Simulation summary

## gas-phase ligand exchange MoCp(CO)2(NO) + Al(CH3)3 → Mo(CH3)(CO)2(NO) + Al(CH3)2Cp
ωB97M-V//ωB97X-D3(BJ) (ωB97X-V for some structures) results
Eckart tunneling factor at the highest transition state (100 °C): 1
Eckart tunneling factor at the highest transition state (200 °C): 1
Eckart tunneling factor at the highest transition state (300 °C): 1
Eckart tunneling factor at the highest transition state (400 °C): 1

## Ru diffusion along the coincidence interface of Cu(111) with Si-terminated 3C-SiC(111), periodic interface cell with 13:9 surface cells, 13.9° between the lattices, SiC strain -1.4% × -1.4%
r²SCAN results
remark: this method missed its lab check; an idealized interface; may depend on the cell's width
segregation energy from its most stable site in bulk Cu (negative if bound): -1.02 eV

## Ga$_{2}$O$_{3}$ in the amorphous state, O atom (bonded to 3 Ga at 1.85 to 1.89 Å), non-defective cell, melt-quench realization 6
LAK on r2SCAN geometries results
remark: such values missed their lab check; a learned potential made the glass
quadrupole coupling C_Q of ¹⁷O: 5.04 MHz

## a Ga dangling bond (backed by three N) with Ge in place of the Ga near the interface of SiO2 on the polar faces of Al0.25Ga0.75N, 0.6 Å into the Al0.25Ga0.75N from interface 1, the metal face, (0001), of Al0.25Ga0.75N against SiO2
HSE06 results
remark: one site in one model
net spin moment (charge state -1): 1 μB
length of the Ge atom's shortest bond, to N (charge state -1): 2.020 Å
intrinsic atomic orbital (IAO) charge of the Ge atom (charge state -1): 0.66 e
largest Hirshfeld spin of one atom, on Ga (charge state -1): 0.52 μB

## the aqueous equilibrium [HfF(OH)3(H2O)3] ⇌ [HfF(OH)4(H2O)]⁻ + H2O + H⁺
ωB97M-V/SMD//B3LYP-D4 with 12 explicit outer waters results
remark: this method missed its lab check; the method's mean absolute error on like measurements is 1.6 log units
pKa at 25 °C: 6.9
standard Gibbs energy of reaction at 25 °C: 39.1 kJ/mol

## ZrO$_{2}$:Er (Pca2₁, 6.25% cation-site substitution, 1.56% of O sites vacant for charge balance), (111) layer, -2% biaxial strain, one quasi-random Zr$_{30}$Er$_{2}$O$_{63}$ structure, lowest polarization-inversion path found with no constraint on the path, 32 formula units
LDA results
remark: not checked against measurements
switching barrier: 17.5 meV per formula unit

## reaction Cu(P(CH3)3)(acac)* → Cu(acac)* + P(CH3)3* on Al-terminated θ-CuAl2(001) precovered with 5.5 CH3 per nm², 1.83 nm² cell, acac: acetylacetonate
harmonic transition-state theory on optB88-vdW//rev-vdW-DF2 results
remark: the same calculation in rev-vdW-DF2 missed its lab check on clean surfaces' barriers; the surface itself rearranges; the layer rearranges into a higher form than its reference, and a lower one may exist; it may split as it lands; the saddle has no imaginary mode on a rigid slab; may be too fast, as any rise to the separated fragments isn't counted; further bonds break past the saddle
log10 of the forward rate constant in s⁻¹ (200 °C): -5.6
log10 of the forward rate constant in s⁻¹ (300 °C): -2.6
log10 of the forward rate constant in s⁻¹ (400 °C): -0.5

## α-cristobalite SiO$_{2}$(101) with a surface chlorine density of 4.9 nm⁻², etch step (*O)3SiCl + HF(g) + NH3(g) → (*O)2SiClF + *OH + NH3(g) (HF breaking the Si-O back bond, with NH3 as the proton's relay), cell area 1.63 nm²
transition-state theory on HSE06-D3(BJ)//r2SCAN+rVV10 with a ωB97M-V cluster correction results
remark: r2SCAN+rVV10 missed its lab check on barriers; the products lie above the transition state
log10 of the rate constant of crossing the barrier in s⁻¹ (from the adsorbed state, 25 °C): -0.6
log10 of the rate constant of crossing the barrier in s⁻¹ (from the adsorbed state, 250 °C): 4.3
log10 of the rate constant of crossing the barrier in s⁻¹ (from the adsorbed state, 600 °C): 6.9

## MgO (magnesium oxide) [Fm-3m, cubic], boron–aluminum complex (B$_{Mg}$–Al$_{Mg}$), charge +1, spin 1/2, about Cs symmetry, nucleus: O with 1 B at 1.53 Å and 5 Mg at 2.09 to 2.39 Å, 1.53 Å from the atom with the most spin, mean of 2 alike
PBEsol on HSE06 geometries results
isotropic ¹⁷O hyperfine coupling a: -73.7 MHz
axial ¹⁷O hyperfine coupling b (A∥ = a + 2b): -4.85 MHz
quadrupole coupling eQVzz/h of ¹⁷O: -4.19 MHz
net spin on the atom (in its Voronoi cell): 0.041 electrons

## distorted, bare (100) slab of cubic TaN, surface N atom (bonded to 3 Ta, and to W of the adsorbate; 0.7 Å above the adsorbate-free surface's top heavy atom) beside intact adsorbed W(NtBu)2(NMe2)2, θ = 0.65 nm⁻²
RPBE ΔSCF on r2SCAN+rVV10 geometries results
remark: its lab check passed, but had no case like this; the thin slab distorts; the surface is metastable, as it has a lower form; the slab is probably too thin, so it may be 0.4 eV off; at best metastable, as a reacted form is lower; a bond of the surface opens
core-level N 1s binding energy (from the Fermi level, calibrated to one measured line): 397.03 eV
core-level N 1s binding-energy shift (relative to the substrate's own line): -1.42 eV

## ZrSi$_{2}$ (zirconium disilicide) [Cmcm, orthorhombic], freestanding [001]-oriented nanowire, 1.56 nm in diameter,, 42 atoms per unit cell, composition Zr$_{14}$Si$_{28}$
RPBE on rescaled r2SCAN geometries results
remark: not checked against measurements; partly reconstructed from the ideal cut
excess energy over the bulk crystal (0 K): 0.418 eV/atom
excess energy per nominal surface area (0 K): 1.54 J/m²

## BN [F-43m], Er on B's site, with chemical potentials relative to the elements of 0 eV for Er and 0 eV for B
r2SCAN with HSE06 band edges results
remark: not converged with the cell's size; the guest's 4f shell is frozen; not checked against measurements
formation energy with Fermi level at valence band top (charge +2): 8.85 eV
formation energy with Fermi level at valence band top (charge 0): 9.37 eV
formation energy with Fermi level in mid gap: 9.37 eV

## heavily tellurium-doped AlN (P63mc, 6.25% of the nitrogen replaced, 3.0×10²¹ dopant atoms/cm³), regularly spaced neutral dopants, constrained to the pristine r2SCAN cell, no SO coupling
HSE06 on r2SCAN geometries results
remark: not checked against measurements; the structure may be peculiar to so small a cell; one dopant per cell can't show mixed charge states
number of free carriers per dopant in the host's bands: 0.00

## the aqueous cleavage of the Si-O bond of Si(OH)2F-OSiH3 (a cluster model of SiO2) by water (helped by H3PO4), 3 further explicit waters, etchant at 1 mol/L, associative path
ωB97M-V/SMD//B3LYP-D4 results
remark: this method missed its lab check
electronic energy of the reactant complex relative to the separated reactants: -52.3 kJ/mol

## Si [Fd-3m], Ag on Si's site at the Frank partial of interstitial type, Burgers vector 1/3⟨111⟩, line along ⟨110⟩, fault plane (111), core structure: 5/7 ring, with every atom fourfold, one defect per 15.4 Å of line
r²SCAN results
remark: not checked against measurements
transition level above the bulk valence band (+1/0, in the bulk): 0.08 eV
transition level above the bulk valence band (0/-1, in the bulk): 0.55 eV

## Pt at the (11-22)[1-100] symmetric tilt grain boundary in hcp Ru, substituting on the most compressed Ru site, one solute atom per 0.95 nm²
r²SCAN results
remark: this method missed its lab check
segregation energy from a substitutional site in bulk Ru (negative if bound): -0.01 eV

## a-GaZnO (Ga:Zn = 2:1), O atom (neighbours Ga at 1.81 Å (which has 4 O), Ga at 1.86 Å (4 O), Zn at 1.91 Å (4 O)), melt-quench model no. 7, without defects, 1 eV smearing, energy calibration from the experimental ZnO peak position
r2SCAN with a full core hole results
remark: not checked against measurements; a learned potential made the glass
peak cross-section of the O K-edge absorption (1st of 2 peaks): 1.39 Mb
peak cross-section of the O K-edge absorption (2nd of 2 peaks): 0.56 Mb

## amorphous 1:3:6 indium-gallium-zinc oxide, O atom (bonded to 3 Zn; 3.19 Å from the defect) at an O vacancy holding one H (charge -1; as H on metal; the missing O was bonded to 1 Ga and 3 Zn; nearest metals Zn at 1.9 Å, Zn at 2.0 Å, Ga at 2.1 Å, Zn at 2.7 Å and Ga at 2.8 Å)
r²SCAN results
remark: such values missed their lab check; a learned potential made the glass; metals trap two of the electrons, and in HSE06 such forms are almost never as stable as charge +1
quadrupole coupling C_Q of ¹⁷O: 3.43 MHz
field-gradient asymmetry η: 0.23

## W_i in amorphous Si$_{3}$N$_{4}$, ground-state site in each structural model, averaged over models
r²SCAN results
remark: not checked against measurements; a learned potential made the glass; the guest binds to a flaw of the glass in some cells
transition level above valence band (+4/+3): 0.11 eV
transition level above valence band (+3/+2): 0.49 eV
transition level above valence band (+2/+1): 1.29 eV
transition level above valence band (+1/0): 1.40 eV

## gaseous IrMeCl, name: chloro(methyl)iridium
G0W0@ωB97X-D3(BJ)//ωB97X-D3(BJ) results
remark: not checked against measurements; a ground state's spin is unsure
binding energy of occupied level 1 (counted from the highest, with levels of like energy grouped): 8.7 eV
binding energy of occupied level 2 (counted from the highest, with levels of like energy grouped): 8.8 eV
binding energy of occupied level 3 (counted from the highest, with levels of like energy grouped): 9.2 eV
binding energy of occupied level 4 (counted from the highest, with levels of like energy grouped): 9.2 eV
binding energy of occupied level 5 (counted from the highest, with levels of like energy grouped): 9.2 eV
binding energy of occupied level 6 (counted from the highest, with levels of like energy grouped): 9.7 eV

## amorphous 3:1:1 indium-gallium-zinc oxide, O atom (bonded to 3 In and 1 Zn; 2.92 Å from the defect) at interstitial H (charge -1; as H on metal; nearest metals In at 1.9 Å, In at 2.2 Å, Ga at 2.8 Å, Zn at 2.9 Å and In at 2.9 Å)
HSE06 on r2SCAN geometries results
remark: such values missed their lab check; a learned potential made the glass; usually not the lowest form at this charge
quadrupole coupling C_Q of ¹⁷O: -2.26 MHz

## zinc-blende GaP [F-43m], vacancy of P next to interstitial H, charge 0, C2v symmetry, local vibrational mode: the highest of 3
r²SCAN results
remark: the cell may be too small; may depend on the cell's size and k-points
share of the mode's kinetic energy (on the defect's H): 0.97
angle of the motion from a ⟨110⟩ direction (for the defect's H): 1 degrees

## GaAs (gallium arsenide) [F-43m, cubic], Sb_As at the As core of the 90° Shockley partial dislocation, Burgers vector 1/6⟨112⟩, line along ⟨110⟩, glide plane (111), core structure: glide set, with the double-period reconstruction, one defect per 16.0 Å of line
dielectric-dependent r2SCAN hybrid on r2SCAN geometries results
remark: the same calculation in r2SCAN missed its lab check in Si
binding energy to the dislocation (positive if they attract, charge 0): 0.35 eV

## corundum (alumina), osmium substitutional on aluminum, charge +2, spin 3/2, about C3 symmetry, nucleus: Al with 6 O at 1.84 to 1.96 Å, 3.33 Å from the atom with the most spin, mean of 3 alike
HSE06 results
quadrupole coupling eQVzz/h of ²⁷Al: -2.10 MHz
field-gradient asymmetry η: 0.41
net spin on the atom (in its Voronoi cell): 0.005 electrons
net s spin on the atom (in its PAW sphere): 0.001 electrons
net p spin on the atom (in its PAW sphere): 0.002 electrons
net d spin on the atom (in its PAW sphere): 0.002 electrons